Calculated properties

Within r2SCAN+rVV10, the (130) surface of NaNbS6 [Cc] is found to have a surface energy of 0.30 J m-2. Within r2SCAN, the (100) surface of Ti4Ge3Si [P21/m] is found to have a vacuum work function of 4.03 eV. DyV2Ga4 [I4/mmm] was studied in r2SCAN, where its shear elastic modulus equals 72 GPa and its Young's modulus equals 174 GPa. Within r2SCAN, humboldtine (FeC₂O₄·2H₂O) is found to have a bulk elastic modulus of 28 GPa. Within r2SCAN+rVV10, Be₂PN₃ [Cmc2₁] is found to have a net spin moment of 0.00 Bohr magnetons per atom. Pr₂IrB₁₀ [Pbam] was studied in r2SCAN, where its calculated density equals 6.92 g/cm3, its energy relative to competing phases equals -26 meV per atom and its density of states at the Fermi level equals 0.14 per eV per atom. NbVSnC [P3̄m1] (without spin polarization) was studied in r2SCAN, where its average volume per atom equals 14.7 Å3/atom. CdAlSbTe [R3m] was studied in HSE06, where its average volume per atom equals 32.1 Å3/atom. β-Mn2V2O7 [C2/m] (transition: either) was studied in HSE06 fit to orders, Monte Carlo, where its magnetic ordering temperature from HSE06 energy mapping equals 28 K. wurtzite-derived Mg2SbN3 [Cmc21] (compare: mixture) was studied in BEEF-vdW, where its E_f (BEEF-vdW) equals -0.349 eV per atom, its Bayesian error estimate for the energy of formation (BEEF-vdW) equals 0.196 eV per atom, its uncertainty in the energy above the competing-phase mixture equals 61 meV per atom and its ensemble probability of stability against decomposition into its competing phases equals 11 %. Within r2SCAN, the (0001) face of Mo₄N₃ [P6₃/mmc] is found to have a surface energy of 2.00 J m-2. Within HSE06, wurtzite-stannite Cu₂HgSiS₄ is found to have an average volume per atom of 19.5 Å3/atom. Within r2SCAN, the (111) face of Mn₂Pd₃ [Cmmm] is found to have a vacuum work function of 4.28 eV. Within HSE06, Cu₂MgSiTe₃S [Cm] is found to have a theoretical band gap Eg of 1.78 eV. Within the Wannier-Mott model (on r2SCAN's masses and permittivity), orthorhombic Ca₂Ge (remark: by the Wannier-Mott model) is found to have a theoretical electron–hole binding energy counted in the optical gap E_opt of 0.01 eV. Within diffusion Monte Carlo on cohesion (with LDA's fixed nodes), β-Si3N4 [P63/m] is found to have an E_coh (DMC) of 6.09 eV per atom. Measurements on Si3N4 (hexagonal) find a cohesive energy of 5.93 eV per atom (atomization energy from thermochemical data at 298 K).